DFT results

transition state for the gas-phase ligand-exchange reaction TaHF4 + SiH4 → TaH2F3 + SiH3F, singlet path by ωB97X-D3(BJ) => breaking tantalum–fluorine bond distance 2.10 Å, Ta-F Mayer bond order (breaking bond) 0.46, breaking silicon–hydrogen bond distance 1.72 Å, Si-H Mayer bond order (breaking bond) 0.41, forming Ta–H bond length 1.87 Å, forming-bond Ta-H Mayer BO 0.53
the transition state of the gas-phase protolysis TaF5 + CH3C(O)OH → Ta(CH3C(O)O)F4 + HF, singlet path by ωB97X-D3(BJ) => breaking tantalum–fluorine bond distance 2.29 Å, Ta-F Mayer bond order (breaking bond) 0.32, breaking hydrogen–oxygen bond distance 1.51 Å, H-O Mayer bond order (breaking bond) 0.12, forming Ta–O bond length 2.11 Å, forming-bond Ta-O Mayer BO 0.86